{"formula": "selenium dioxide", "sg": "C2/c", "xc": "rVV10", "remark": "without LO-TO splitting", "maximum zone-center phonon frequency (no LO-TO splitting) [cm-1]": 689}
{"formula": "Hf2Ti2O", "sg": "P4/mmm", "xc": "r2SCAN", "remark": "without LO-TO splitting", "maximum zone-center phonon frequency (no LO-TO splitting) [cm-1]": 471}